Calculated properties

At the r2SCAN meta-GGA level, Cu2Ni6Co9Y2 (space group #12) shows a magnetic moment of 0.95 Bohr magnetons per atom. At the r2SCAN meta-GGA level, GaTl2RbF6 (space group #225) shows a magnetic moment of 0.00 Bohr magnetons per atom. According to r2SCAN meta-GGA, Fe2V3TaB4 (space group #38) has a magnetic moment of 0.00 Bohr magnetons per atom. At the r2SCAN+rVV10 level, Ni3CsS4 (space group #191) (remark: the magnetic order is undecided) shows a magnetic moment of 0.12 Bohr magnetons per atom. At the r2SCAN meta-GGA level, Rh5NiZr2B2 (space group #139) shows a magnetic moment of 0.00 Bohr magnetons per atom. According to r2SCAN meta-GGA, SrMg(CO3)2 (space group R32) has a magnetic moment of 0.00 Bohr magnetons per atom. According to r2SCAN+rVV10, VCrKO6 (space group #4) has a magnetic moment of 0.00 Bohr magnetons per atom. According to r2SCAN+rVV10, AuLiSe (space group #67) has a magnetic moment of 0.00 Bohr magnetons per atom. At the DFT (PBE) level, LaCuAsH (space group P3m1) shows a magnetic moment of 0.00 Bohr magnetons per atom. According to r2SCAN meta-GGA, OsTh2N4 (space group #139) has a magnetic moment of 0.00 Bohr magnetons per atom. According to r2SCAN meta-GGA, InIr2Th (space group #194) has a magnetic moment of 0.00 Bohr magnetons per atom. At the r2SCAN+rVV10 level, MgCuLaTe3 (space group #63) shows a magnetic moment of 0.00 Bohr magnetons per atom.